Simulation summary

## MnCo in Pmma, at 8 GPa
HSE06 results
calculated band gap: 0.00 eV

## ZnPt2ScLa in No. 119
LDA results
density of states within about 0.2 eV of the Fermi level: 0.729 states/eV per atom

## Ti2ScB6 in No. 191
optB88-vdW results
density of states within about 0.2 eV of the Fermi level: 0.200 states/eV per atom

## Mo3AsP2 in R32
TM results
formation energy: -0.58 eV/atom

## Ta2CrIr in P4/mmm, -3.6% biaxial strain in the (001) plane
BLYP results
remark: without LO-TO splitting
highest zone-center phonon frequency: 260 cm-1

## SrCsH2F in No. 123
HSE06 results
remark: without LO-TO splitting
highest zone-center phonon frequency: 1019 cm-1

## IrRu2Si3 in No. 123
r2SCAN results
volume: 12.7 Å³/atom

## IrNbGe in No. 216, using the NbIrSn cell parameters
optB88-vdW results
calculated smallest direct gap: 1.100 eV

## ZrVCN in No. 129
r2SCAN results
formation energy: -1.18 eV/atom

## SnMoTa3P3 in No. 38
PET-OMAD-S (machine-learned potential) results
shear modulus (Hill average): 82.37 GPa
Young's modulus (Hill average): 214.0 GPa
Poisson's ratio (Hill average): 0.299
longitudinal speed of sound in a polycrystal: 5.177 km/s
transverse speed of sound in a polycrystal: 2.772 km/s
elastic Debye temperature: 362.3 K

## ZnPdTi2 in No. 139
r2SCAN results
resistivity times mean free path, ρλ (in the basal plane): 5.686 10⁻¹⁶ Ω m²
resistivity times mean free path, ρλ (along c): 8.275 10⁻¹⁶ Ω m²

## Zn2InPdBa in No. 107
r2SCAN results
density: 6.896 g/cm³
mean distance to the nearest neighbour: 2.784 Å
lattice constant a: 4.813 Å
lattice constant c: 10.17 Å
mean distance from the Zn site to its 2 nearest neighbours: 2.598 Å

## Hf3MgP4 in No. 221
MACE-MPA-0 (machine-learned potential) results
lowest optical phonon at the zone centre (negative if imaginary): 57.88 cm⁻¹

## Be2LiNaSb2 in No. 164
AM05 results
volume: 19.6 Å³/atom

## Ga2AgZr in No. 123, (001)-plane biaxial strain: +1.5%
r2SCAN results
volume: 17.8 Å³/atom

## OsO2 in P42/mnm
r2SCAN+SOC results
density of states within about 0.2 eV of the Fermi level: 0.390 states/eV per atom

## HgCu2SiSe2Te2 in No. 5
GW (G0W0 from r2SCAN) results
calculated band gap: 0.41 eV

## PbFe3Ge2 in No. 187, using the Fe3Sn2Pb cell parameters
HSE06 results
net magnetic moment: 1.47 μB/atom

## RhSbSe in P213, at 10 GPa
r2SCAN results
volume: 18.8 Å³/atom

## HfZr2Au in P4/mmm
HSE06 results
volume: 21.4 Å³/atom

## PNO2F6 in No. 12, at 3 GPa
HSE06+BSE results
binding energy of the lowest direct exciton: 3.140 eV
energy of the lowest bright exciton: 3.965 eV
refractive index at 589 nm with excitons: 1.508

## TaHf in No. 227
optB88-vdW results
volume: 19.8 Å³/atom

## beta-Y2NCl3
r2SCAN results
mean distance from Cl to its 3 nearest neighbours: 2.793 Å

## Hf2Si3C4Ge in No. 160, at 6 GPa
optB88-vdW results
density of states within about 0.2 eV of the Fermi level: 0.290 states/eV per atom

## CuPtMg2 in No. 225
r2SCAN results
density of states within about 0.2 eV of the Fermi level: 0.297 states/eV per atom
mean Fermi velocity: 10.71 10⁵ m/s
Drude plasma energy (mean over directions): 7.787 eV
resistivity times mean free path, ρλ (mean over directions): 8.937 10⁻¹⁶ Ω m²

## Cd2ZnSTe2 in Cm
GLLB-SC results
calculated smallest direct gap: 1.414 eV

## antiperovskite Co4N, (111)-plane biaxial strain: +1.5%
r2SCAN+SOC results
net magnetic moment: 1.35 μB/atom

## GaNaS2 in No. 122, using the AgGaS2 cell parameters
r2SCAN results
lowest optical phonon at the zone centre (negative if imaginary): 58.48 cm⁻¹
mean electronic relative permittivity: 4.227
long-wavelength refractive index (mean over directions): 2.056
birefringence (extraordinary less ordinary index): 0.102

## Cu2Hf in No. 191, (0001)-plane biaxial strain: +0.75%
SG4 results
calculated band gap: 0.00 eV

## CdFr2H4 in No. 139
r2SCAN results
remark: doubtful: two programs disagree under PBEsol
lowest optical phonon at the zone centre (negative if imaginary): -133.1 cm⁻¹

## InTiHf3 in No. 44, +3% uniaxial deformation along [100], cell otherwise fixed
MACE-MPA-0 (machine-learned potential) results
remark: without LO-TO splitting
highest zone-center phonon frequency: 159 cm-1

## Cs2MnF2Cl4 in I4/mmm
WC results
volume: 27.0 Å³/atom